KBrF (I4/mmm)
functional: r²SCAN+rVV10
K 3p electron count per atom (filled states): 6.0
occupied K 3p band center relative to the valence band maximum: -11.56 eV
Br 4p electron count per atom (filled states): 5.0
occupied Br 4p band center relative to the valence band maximum: -2.27 eV
F 2p electron count per atom (filled states): 5.8
occupied F 2p band center relative to the valence band maximum: -2.31 eV

Rb2PaUTe4 (P2/m)
functional: r²SCAN+rVV10
average net Bader charge per Rb atom: 0.77 e
average net Bader charge per Pa atom: 1.77 e
average net Bader charge per U atom: 1.66 e
average net Bader charge per Te atom: -1.24 e